{"compound": "GaB3N2P2", "space_group": "P3m1", "system": "on the lattice of AlB3N2P2", "method": "rev-vdW-DF2", "remark": "doubtful: the gap is so narrow that the bands may be crossed or inverted", "theoretical direct band gap [eV]": 0.094}
{"compound": "ScYAlN3", "space_group": "P3m1", "method": "HSE06", "theoretical direct band gap [eV]": 3.796}
{"compound": "8H-SiC", "system": "+1.5% biaxial strain in the (0001) plane, other dimensions held", "expt.": "unstrained SiC (3C, F-43m): smallest direct gap = 5.8 eV (X5v-X1c critical point transition, assigned with band calculation, reflectivity)", "method": "HSE06@PBE", "theoretical direct band gap [eV]": 3.888}
{"compound": "InGaSeTe", "space_group": "P-6m2", "system": "at 4 GPa", "method": "r2SCAN+D4", "theoretical direct band gap [eV]": 0.306}